First-principles data

Crystal & Space group & System & Functional & Remark & Isotropic part of the ²⁹Si hyperfine tensor [MHz] & Anisotropic part b of the silicon-29 hyperfine interaction (where A∥ = a + 2b) [MHz] \\
\hline
diamond cubic Si & Fd-3m & As on Si's site next to Se on Si's site, charge 0, spin 1/2, about C3v symmetry, nucleus: Si with 4 Si at 2.35 to 2.36 Å, 3.86 Å from the atom with the most spin, mean of 3 alike & r2SCAN on HSE06 geometries & probably depends on the cell's size; the isotropic part lacks core polarization & -15.6 & -0.83 \\
4H-SiC & - & gold atom occupying a silicon lattice site, 4H polytype, charge -2, spin 1/2, on the hexagonal site of Si, about Cs symmetry, nucleus: Si with 4 C at 1.84 to 1.90 Å, 3.07 Å from the atom with the most spin, mean of 2 alike & PBEsol on HSE06 geometries & rough, as it's sensitive to the k-mesh; the isotropic part lacks core polarization & 11.1 & -0.63 \\